First-principles data

PbCl2, sheet, +4.5% biaxial strain in its plane
functional: GLLB-SC
theoretical minimum direct band gap: 6.093 eV

SiSn (R3m, no. 160)
functional: AM05
formation energy per atom: 0.2 eV atom⁻¹

CuAu-I ordered InGaAs2 (P-4m2, no. 115), biaxially strained by +0.75% in the (001) plane
functional: vdW-DF-C09
lowest q = 0 optical phonon frequency ν_opt (minus sign if imaginary): 61.41 cm^-1

Pb2ZrSnO6 (P4mm, no. 99)
functional: DFT (PBE)
theoretical band-gap energy: 2.4 eV

YGaN2 (P-4m2, no. 115)
functional: HSE06@PBE
theoretical band-gap energy: 1.5 eV

ZrV5CN5 (P3m1, no. 156), biaxially strained by +1% in the (0001) plane
functional: DFT (PBEsol)
volume per atom: 9 Å³/atom

CoNi4Pd5 (P-6m2, no. 187)
functional: PET-OMat-S (machine-learned potential)
remark: without LO-TO splitting
highest Γ-point phonon frequency: 246 cm^-1

MgZnO2 (R3m, no. 160)
functional: DFT (PBEsol)
formation energy per atom: -2.0 eV atom⁻¹